Calculations on the neutral copper interstitial in MnSb₄Se₇ [C2/m] (36-atom cell, from the pure elements) with BEEF-vdW (remark: not the ground state; doubtful: it includes the strain energy of another functional's geometry) yield a formation energy of 0.91 eV.
Calculations on a neutral rhodium-on-indium antisite defect in In₂RhIr [P4/mmm] (32-atom cell, from the pure elements) with DFT-HSE06 (remark: doubtful: it includes the strain energy of another functional's geometry) yield a formation energy of 1.52 eV.
Calculations on a neutral titanium-site vacancy (next to 2 Al and 10 Ti) in AlTi₇ [Fm3̄m] (32-atom cell, Ti-rich) with DFT-r2SCAN yield a formation energy of 2.22 eV.
Calculations on the neutral silver self-interstitial in InAgS₂ [R3m] (28-atom cell, from the pure elements) with TM (remark: doubtful: it includes the strain energy of another functional's geometry) yield a formation energy of 0.39 eV.